Calculated properties

crystal  symmetry  system  functional  remark  specific surface energy [J/m2]
Al2Ag2Y  P4/nmm, tetragonal  (110) face, film 6.4 angstroms in thickness  N12  doubtful: it includes the strain energy of another functional's geometry  1.4